r²SCAN0 gives BiSbAs2Se2 (C2/m) (remark: doubtful: it includes the strain energy of another functional's geometry) an enthalpy of mixing ΔH_mix from the C2/m end members BiAsSe and SbAsSe of 1.860 meV atom⁻¹.